PET-MAD-S 1.6 (machine-learned potential) gives the Ta-Mo compound TaMo (C2/m) a formation energy of -0.15 eV/atom.

rVV10 predicts that a sheet of SnPt3S4Se4 (Cm) (1 layer) has a formation energy of -0.30 eV/atom.

rMS-RPBEl predicts that the Rh-Ni compound Rh3Ni5 (Cmmm) (remark: doubtful: it includes the strain energy of another functional's geometry) has a formation energy of 0.06 eV/atom.

MACE-MPA-0 (machine-learned potential) predicts that the Ta-Nb-Mn-In compound Ta5Nb3Mn4In4 (I4mm) has a formation energy of 0.02 eV/atom.

GGA-PBEsol gives FeCo5 (P-62m) a formation energy of 0.03 eV/atom.

PET-MAD-S 1.6 (machine-learned potential) gives the Sc-Ti-Ru compound ScTi2Ru3 (P4/mmm) a formation energy of -0.80 eV/atom.

r²SCAN predicts that Ag2 In2 S1 Se2 Te1 (C2) has a formation energy of -0.50 eV/atom.

SG4 gives Cd1 Hg1 Pb2 Sn4 Te8 (Fmmm) a formation energy of -0.27 eV/atom.

DFT-LDA predicts that Rh5Cu (P4/mmm) (remark: doubtful: it includes the strain energy of another functional's geometry) has a formation energy of 0.06 eV/atom.

HSE predicts that Ge1 In1 O3 (P-31m) has a formation energy of -1.58 eV/atom.

PET-OMat-S (machine-learned potential) predicts that the Sc-V-Fe compound ScVFe2 (P4/mmm) has a formation energy of -0.15 eV/atom.

r2SCAN+rVV10 predicts that the cesium copper cadmium sulfide CsCuCdS2 (Cmme) has a formation energy of -0.93 eV/atom.

HSE gives B1 Cu1 S1 Se1 (Cc) a formation energy of -0.35 eV/atom.

optPBE-vdW predicts that the barium copper arsenide BaCuAs (I4_1md) (remark: doubtful: it includes the strain energy of another functional's geometry) has a formation energy of -0.79 eV/atom.

HSE predicts that LiF2H (R-3m) has a formation energy of -2.42 eV/atom. Measurements on LiF2H (R-3m) find a formation enthalpy of -225.22 kcal/mol (298 K).

MACE-MPA-0 (machine-learned potential) predicts that the calcium magnesium sulfide Ca5MgS6 (C2/m) has a formation energy of -2.02 eV/atom.